PBE gives Ca2Ag3Ga3 (Pm) (+1.5% (010) biaxial strain) a largest Ca–ligand distance in the first coordination shell of 3.940 Å and a lattice strain Δd/d0 of the (010) planes of -1.068 %.